Calculated properties

Calculations on K_{Ga} in monoclinic gallium(III) oxide (octahedral Ga site, -2 charge state, free-carrier scattering neglected, defect concentration 1×10²⁰ cm⁻³) with r2SCAN + T-matrix and Boltzmann transport (remark: this method missed its lab check on dopants that give free carriers; the defect's scattering is probably a little low) yield a mean phonon-defect scattering rate (1.5 THz) of 4.6 ns⁻¹, a mean phonon-defect scattering rate (2 THz) of 22 ns⁻¹, a mean phonon-defect scattering rate (3 THz) of 110 ns⁻¹, a mean phonon-defect scattering rate (4 THz) of 110 ns⁻¹ and a mean phonon-defect scattering rate (6 THz) of 88 ns⁻¹.